Relaxed structures from a DFT study of C on O's site next to Ga on Hf's site in HfZrO4 (Pc); polar orthorhombic phase, Hf and Zr in alternate (001) planes, at a 4-fold site of O

They can include metastable forms, forms that only their symmetry keeps from distorting, and reference structures, such as a clean host or a free molecule. Many lattices were held, and may come from another functional. Learned potentials proposed many of the starting structures, and made any amorphous part.

A supercell with the defect (1 C, 1 Ga, 15 Hf, 63 O and 16 Zr atoms, charge +1), relaxed in r2SCAN:
96
Lattice="10.5309 0 -0.0159 -0.0154 5.0511 10.1562 5.2654 -10.1022 -0.008" pbc="T T T"
Hf 5.464 -8.961 0.019
Hf 10.712 -8.968 0.012
Hf 8.056 -6.224 0.026
Hf 5.441 -3.843 0.023
Hf 2.819 -1.157 0.016
O 11.937 -5.271 1.2
O 9.316 -4.871 1.247
O 6.696 -0.195 1.244
O 6.687 -5.228 1.272
O 4.054 -4.858 1.269
O 1.436 -0.188 1.294
O 4.055 0.177 1.261
O 9.332 0.174 1.252
O 11.202 -7.965 1.817
O 5.956 -7.941 1.819
O 8.572 -7.219 1.821
O 13.838 -7.216 1.791
O 5.962 -2.877 1.814
O 11.194 -2.897 1.764
O 3.324 -2.164 1.807
O 8.589 -2.168 1.778
Zr 5.109 -6.219 2.509
Zr 10.371 -6.249 2.515
Zr 7.747 -3.855 2.546
Zr 12.994 -3.889 2.466
Zr 10.375 -1.204 2.541
Zr 7.741 1.185 2.53
Zr 5.112 -1.18 2.556
Zr 2.483 1.191 2.574
O 11.754 -5.258 3.781
O 6.483 -5.231 3.806
O 3.842 -4.877 3.8
O 9.132 -4.869 3.797
O 6.504 -0.205 3.832
O 3.882 0.205 3.818
O 9.104 0.203 3.817
O 1.178 -0.171 3.879
O 12.396 -2.883 4.224
O 12.421 -7.911 4.347
O 15.048 -7.224 4.318
O 4.498 -2.227 4.309
O 9.772 -2.219 4.32
O 7.163 -7.893 4.359
O 9.805 -7.252 4.356
O 7.164 -2.856 4.382
Ga 2.748 -1.286 4.615
Hf 13.308 -6.198 5.03
Hf 5.405 -3.87 5.038
Hf 10.713 -3.874 5.023
Hf 10.668 1.255 5.018
Hf 8.078 -6.212 5.051
Hf 8.099 -1.179 5.086
Hf 5.451 1.162 5.058
O 6.648 -5.277 6.329
O 11.942 -5.221 6.319
O 9.314 -4.824 6.317
O 14.537 -4.815 6.323
O 9.527 0.065 6.318
O 6.756 -0.162 6.371
C 2.842 -0.697 6.454
O 4.084 0.141 6.467
O 11.281 -2.819 6.807
O 8.632 2.853 6.811
O 5.886 -2.91 6.884
O 8.552 -2.193 6.918
O 0.745 2.047 6.88
O 5.941 2.158 6.886
O 3.334 2.935 6.865
O 3.224 -1.858 7.24
Zr 15.638 -6.257 7.568
Zr 10.366 -6.218 7.579
Zr 7.714 -3.911 7.598
Zr 12.981 -3.85 7.619
Zr 7.752 1.224 7.642
Zr 10.324 -1.283 7.716
Zr 2.574 1.259 7.732
Zr 5.245 -1.223 7.751
O 11.739 -0.18 8.813
O 6.493 -5.271 8.897
O 11.775 -5.215 8.851
O 14.405 -4.864 8.861
O 9.124 -4.85 8.881
O 6.512 -0.148 8.945
O 9.087 0.163 8.891
O 3.904 0.196 8.97
O 12.405 -2.873 9.441
O 7.135 -2.836 9.39
O 7.152 2.23 9.411
O 9.783 2.831 9.362
O 4.512 2.862 9.402
O 4.565 -2.204 9.513
O 9.777 -2.211 9.486
O 1.9 2.18 9.516
Hf 13.336 -1.186 10.115
Hf 10.679 1.154 10.12
Hf 8.084 3.892 10.142

A supercell with the defect (1 C, 1 Ga, 15 Hf, 63 O and 16 Zr atoms, charge +1), relaxed in HSE06:
96
Lattice="10.5309 0 -0.0159 -0.0154 5.0511 10.1562 5.2654 -10.1022 -0.008" pbc="T T T"
Hf 5.463 -8.958 0.032
Hf 10.71 -8.962 0.023
Hf 8.054 -6.224 0.035
Hf 5.436 -3.838 0.035
Hf 2.817 -1.165 0.023
Hf 8.098 -1.164 -0.003
O 11.951 -5.255 1.208
O 6.698 -5.215 1.283
O 4.066 -4.867 1.282
O 9.328 -4.882 1.25
O 1.45 -0.175 1.299
O 6.71 -0.179 1.251
O 4.07 0.163 1.265
O 9.346 0.16 1.259
O 11.209 -2.88 1.748
O 5.969 -7.923 1.805
O 11.215 -7.946 1.804
O 8.585 -7.234 1.806
O 13.851 -7.23 1.782
O 5.977 -2.858 1.802
O 3.338 -2.182 1.789
O 8.603 -2.184 1.767
Zr 5.108 -6.218 2.521
Zr 10.365 -6.249 2.524
Zr 12.994 -3.884 2.476
Zr 10.373 -1.211 2.55
Zr 7.738 1.189 2.54
Zr 7.744 -3.85 2.559
Zr 5.11 -1.182 2.567
Zr 2.482 1.195 2.581
O 6.467 -5.217 3.812
O 11.739 -5.244 3.787
O 3.826 -4.887 3.806
O 9.116 -4.881 3.8
O 6.488 -0.19 3.836
O 3.869 0.193 3.815
O 9.089 0.192 3.817
O 1.166 -0.158 3.877
O 12.383 -2.863 4.208
O 7.15 -7.88 4.339
O 12.412 -7.9 4.334
O 9.795 -7.265 4.338
O 15.036 -7.233 4.303
O 4.49 -2.243 4.289
O 9.763 -2.23 4.305
O 7.156 -2.843 4.367
Ga 2.742 -1.283 4.625
Hf 13.306 -6.199 5.041
Hf 5.405 -3.865 5.047
Hf 10.712 -3.868 5.036
Hf 10.662 1.26 5.02
Hf 8.077 -6.22 5.063
Hf 8.101 -1.181 5.096
Hf 5.454 1.171 5.067
O 6.66 -5.27 6.34
O 11.953 -5.208 6.327
O 9.323 -4.839 6.324
O 14.549 -4.825 6.332
O 9.55 0.047 6.315
O 6.774 -0.146 6.38
C 2.872 -0.702 6.464
O 4.098 0.126 6.482
O 11.289 -2.81 6.805
O 8.648 2.836 6.799
O 3.352 2.911 6.85
O 5.901 -2.893 6.87
O 8.566 -2.211 6.903
O 0.759 2.056 6.863
O 5.957 2.179 6.872
O 3.244 -1.867 7.231
Zr 15.637 -6.262 7.576
Zr 10.36 -6.217 7.589
Zr 7.71 -3.906 7.608
Zr 12.976 -3.847 7.633
Zr 10.319 -1.289 7.724
Zr 2.578 1.247 7.735
Zr 7.745 1.235 7.656
Zr 5.247 -1.234 7.774
O 11.725 -0.172 8.811
O 6.477 -5.257 8.901
O 11.758 -5.2 8.855
O 9.106 -4.863 8.883
O 14.388 -4.877 8.864
O 9.075 0.151 8.889
O 6.499 -0.133 8.953
O 3.892 0.185 8.982
O 9.774 2.818 9.346
O 12.395 -2.859 9.427
O 7.119 -2.816 9.367
O 7.142 2.243 9.399
O 4.503 2.85 9.385
O 4.555 -2.217 9.504
O 9.763 -2.224 9.473
O 1.891 2.19 9.491
Hf 13.335 -1.192 10.13
Hf 10.682 1.159 10.125

A supercell with the defect (1 C, 1 Ga, 15 Hf, 63 O and 16 Zr atoms, charge +1), relaxed in PBEsol:
96
Lattice="10.5309 0 -0.0159 -0.0154 5.0511 10.1562 5.2654 -10.1022 -0.008" pbc="T T T"
Hf 5.465 -8.963 0.018
Hf 10.713 -8.968 0.011
Hf 8.056 -6.225 0.028
Hf 5.44 -3.841 0.024
Hf 2.82 -1.156 0.014
O 11.936 -5.27 1.208
O 6.686 -5.226 1.281
O 4.053 -4.86 1.275
O 9.316 -4.872 1.255
O 1.436 -0.187 1.299
O 6.695 -0.194 1.251
O 4.053 0.177 1.266
O 9.332 0.174 1.26
O 11.206 -7.961 1.812
O 5.963 -7.936 1.813
O 8.577 -7.223 1.819
O 13.843 -7.219 1.789
O 5.968 -2.871 1.81
O 11.199 -2.893 1.76
O 3.33 -2.169 1.799
O 8.594 -2.172 1.775
Zr 5.107 -6.218 2.509
Zr 10.369 -6.247 2.516
Zr 7.744 -3.856 2.545
Zr 12.992 -3.89 2.461
Zr 10.373 -1.203 2.54
Zr 7.739 1.184 2.528
Zr 5.108 -1.177 2.555
Zr 2.48 1.189 2.573
O 11.753 -5.256 3.784
O 6.481 -5.232 3.809
O 3.839 -4.877 3.802
O 9.131 -4.866 3.799
O 6.504 -0.205 3.836
O 3.885 0.212 3.82
O 9.101 0.205 3.82
O 1.172 -0.165 3.876
O 12.395 -2.884 4.216
O 12.421 -7.912 4.34
O 15.047 -7.222 4.312
O 4.502 -2.228 4.296
O 9.774 -2.213 4.318
O 7.162 -7.893 4.354
O 9.807 -7.247 4.351
O 7.166 -2.859 4.376
Ga 2.741 -1.287 4.62
Hf 8.079 -6.212 5.049
Hf 13.308 -6.196 5.03
Hf 5.406 -3.87 5.036
Hf 10.713 -3.874 5.022
Hf 10.667 1.258 5.02
Hf 8.098 -1.177 5.084
Hf 5.453 1.163 5.056
O 6.647 -5.278 6.336
O 11.94 -5.218 6.326
O 9.313 -4.825 6.324
O 14.537 -4.817 6.331
O 9.518 0.07 6.327
O 6.753 -0.162 6.38
C 2.86 -0.704 6.46
O 4.081 0.135 6.479
O 11.286 -2.814 6.805
O 8.634 2.851 6.809
O 5.89 -2.908 6.88
O 8.556 -2.198 6.914
O 0.748 2.051 6.882
O 5.945 2.161 6.882
O 3.339 2.93 6.859
O 3.229 -1.859 7.242
Zr 15.634 -6.254 7.566
Zr 10.363 -6.218 7.577
Zr 7.71 -3.914 7.596
Zr 12.975 -3.851 7.62
Zr 7.75 1.224 7.642
Zr 10.317 -1.283 7.713
Zr 2.572 1.262 7.737
Zr 5.25 -1.226 7.761
O 11.737 -0.183 8.816
O 6.492 -5.272 8.9
O 11.773 -5.216 8.854
O 14.405 -4.863 8.864
O 9.123 -4.85 8.883
O 9.084 0.163 8.896
O 6.512 -0.145 8.953
O 3.902 0.194 8.974
O 12.407 -2.878 9.438
O 7.132 -2.835 9.379
O 7.152 2.229 9.405
O 9.784 2.833 9.357
O 4.511 2.862 9.391
O 4.566 -2.203 9.512
O 9.776 -2.21 9.481
O 1.902 2.175 9.515
Hf 13.335 -1.187 10.115
Hf 10.678 1.153 10.118
Hf 8.085 3.891 10.141

A supercell with the defect (1 C, 1 Ga, 15 Hf, 63 O and 16 Zr atoms, charge +1), relaxed in RPBE:
96
Lattice="10.5309 0 -0.0159 -0.0154 5.0511 10.1562 5.2654 -10.1022 -0.008" pbc="T T T"
Hf 5.464 -8.961 0.007
Hf 10.713 -8.971 0.001
Hf 8.058 -6.228 0.016
Hf 5.446 -3.843 0.012
Hf 2.821 -1.155 0.007
O 11.921 -5.288 1.194
O 9.301 -4.859 1.245
O 6.678 -0.212 1.239
O 9.314 0.188 1.247
O 6.673 -5.241 1.265
O 4.039 -4.848 1.259
O 1.417 -0.205 1.292
O 4.036 0.193 1.258
O 5.944 -7.956 1.843
O 11.19 -7.981 1.836
O 8.559 -7.21 1.842
O 13.828 -7.206 1.807
O 5.95 -2.89 1.834
O 11.182 -2.91 1.788
O 3.31 -2.151 1.833
O 8.577 -2.158 1.795
Zr 5.105 -6.218 2.496
Zr 10.367 -6.249 2.503
Zr 7.742 -3.861 2.534
Zr 12.988 -3.895 2.453
Zr 5.105 -1.175 2.547
Zr 10.367 -1.198 2.529
Zr 7.738 1.178 2.516
Zr 2.478 1.181 2.566
O 6.494 -5.251 3.796
O 11.764 -5.278 3.767
O 3.855 -4.864 3.787
O 9.142 -4.854 3.785
O 6.518 -0.223 3.82
O 3.897 0.228 3.81
O 9.114 0.217 3.808
O 1.181 -0.187 3.872
O 12.424 -2.922 4.249
O 15.071 -7.204 4.336
O 4.526 -2.199 4.331
O 9.794 -2.197 4.334
O 9.828 -7.225 4.377
O 7.186 -2.883 4.399
O 1.925 2.179 4.393
O 7.178 2.168 4.369
Ga 2.741 -1.297 4.615
Hf 8.079 -6.208 5.041
Hf 13.309 -6.197 5.019
Hf 5.406 -3.872 5.028
Hf 10.711 -3.881 5.01
Hf 5.451 1.16 5.045
Hf 10.675 1.251 5.015
Hf 8.098 -1.18 5.074
O 6.631 -5.286 6.324
O 11.926 -5.235 6.314
O 9.299 -4.809 6.314
O 14.519 -4.8 6.318
O 9.502 0.084 6.322
O 6.73 -0.177 6.362
C 2.813 -0.693 6.45
O 4.051 0.157 6.457
O 11.272 -2.824 6.816
O 8.617 2.866 6.831
O 5.871 -2.92 6.907
O 8.538 -2.177 6.941
O 0.727 2.038 6.904
O 5.925 2.141 6.907
O 3.317 2.954 6.89
O 3.202 -1.847 7.25
Zr 10.363 -6.217 7.569
Zr 15.632 -6.25 7.557
Zr 7.711 -3.913 7.588
Zr 12.976 -3.854 7.605
Zr 7.752 1.213 7.622
Zr 10.326 -1.274 7.701
Zr 5.235 -1.209 7.727
Zr 2.559 1.26 7.719
O 11.788 -5.23 8.839
O 14.417 -4.847 8.848
O 11.748 -0.193 8.803
O 6.503 -5.289 8.886
O 9.137 -4.832 8.869
O 6.524 -0.169 8.93
O 9.097 0.181 8.884
O 3.915 0.217 8.954
O 7.166 -2.872 9.418
O 7.176 2.205 9.418
O 4.541 2.893 9.426
O 9.808 2.857 9.38
O 12.43 -2.898 9.457
O 4.59 -2.178 9.522
O 9.805 -2.185 9.497
O 1.926 2.154 9.538
Hf 13.338 -1.182 10.1
Hf 10.677 1.153 10.113
Hf 8.084 3.892 10.129
